Q: What does rev-vdW-DF2//r2SCAN+rVV10 give for bis(cyclopentadienyl)nickel adsorbed on a full inhibitor layer of (dimethylamino)trimethylsilane (bound by SiMe3(NMe2) + H* → SiC3H9* + C2H7N; 2.8 per nm²) on amorphous SiO2 with 4.1×10¹⁴ OH/cm² (1.45 nm² cell) (remark: not checked against measurements; one patch of a glass that a learned potential made; the slab has a lower form)?
A: The E_ads of the molecule (negative = bound) is -0.48 eV.

Q: What does rev-vdW-DF2//r2SCAN+rVV10 give for MoOCl4 adsorbed on aminated m-HfO2(001) with 3.8 bridging NH2/nm² and 3.8 bridging OH/nm² (1.06 nm² cell) (remark: not checked against measurements; the slab has a lower form)?
A: The E_ads of the molecule (negative = bound) is -0.96 eV.

Q: What does r2SCAN+rVV10 give for MoO2Cl2 adsorbed on a full inhibitor layer of aniline (bound by aniline → C6H6N* + H*; 3.6 per nm²) on unpassivated (111)-oriented CoSi2 with a terminal Si-Co-Si trilayer (1.10 nm² cell) (remark: not checked against measurements)?
A: The E_ads of the molecule (negative = bound) is -0.61 eV.

Task: estimate the HSE06-D3(BJ)//r2SCAN+rVV10 result for H2 adsorbed on amorphous Al2O3 at 7.2 OH·nm⁻² bearing the O-Ru(EtCp)* species left when Ru(EtCp)(NC4H4) reacts with O-H* and loses its pyrrolyl ligand as pyrrole (1.11 nm² cell) (remark: not checked against measurements; one patch of a glass that a learned potential made; the precursor's own reaction is doubtful; the reference surface relaxed to a lower form; the slab has a lower form).
Answer: E_ads of the molecule (negative = bound) -0.28 eV

Task: estimate the rev-vdW-DF2//r2SCAN+rVV10 result for tricarbonyl(trimethylenemethane)ruthenium adsorbed on a full inhibitor layer of butylsilane (bound by SiH3(nBu) → SiC4H11* + ½ H2; 5.6 per nm²), less one molecule per cell, on bare TiN(100) slab (1.78 nm² cell) (remark: not checked against measurements).
Answer: E_ads of the molecule (negative = bound) -0.47 eV

Task: estimate the rev-vdW-DF2//r2SCAN+rVV10 result for H2 adsorbed on amorphous Ta2O5 with 4.7 OH per nm², carrying the product of O-H* + Ru(acac)2(CO)2 → O-Ru(acac)(CO)2* + Hacac (1.27 nm² cell) (remark: not checked against measurements; one patch of a glass that a learned potential made; the precursor's own reaction is doubtful; the reference surface relaxed to a lower form; the slab has a lower form).
Answer: E_ads of the molecule (negative = bound) -0.08 eV

Task: estimate the optB88-vdW//r2SCAN+rVV10 result for MoOCl4 adsorbed on a full inhibitor layer of butanethiol (bound by BuSH → C4H9S* + ½ H2; 6.1 per nm²), less one molecule per cell, on bare W(110) (1.48 nm² cell) (remark: not checked against measurements; the reference layer relaxed to a lower form).
Answer: E_ads of the molecule (negative = bound) -3.61 eV

Q: What does r2SCAN+rVV10 give for MoO2Cl2 adsorbed on a full inhibitor layer of acetic acid (bound by AcOH → C2H3O2* + ½ H2; 7.2 per nm²) on pristine Pt(111) (1.67 nm² cell) (remark: not checked against measurements)?
A: The E_ads of the molecule (negative = bound) is -0.61 eV.